{"compound": "TaW3", "space_group": "Immm", "method": "r2SCAN+rVV10+SOC", "density of states within about 0.2 eV of the Fermi energy [states/eV per atom]": 0.331, "average vF [10⁵ m/s]": 7.613}
{"compound": "ordered Hf1.5Zr0.5O", "space_group": "Imma", "method": "MACE-MPA-0 (machine-learned potential)", "E_form [eV/atom]": -1.8}
{"compound": "In2Ga3As4Sb", "space_group": "Cm", "system": "neutral Ga vacancy (next to 2 As and 2 Sb), 30-atom cell, from the pure elements", "method": "LDA", "remark": "doubtful: it includes the strain energy of another functional's geometry", "E_f [eV]": 2.8}
{"compound": "Zr3AlN", "space_group": "Cmcm", "system": "Ta substituting for Zr (14-fold site), 1 in 18", "method": "optPBE-vdW", "substitution energy [eV]": 0.8}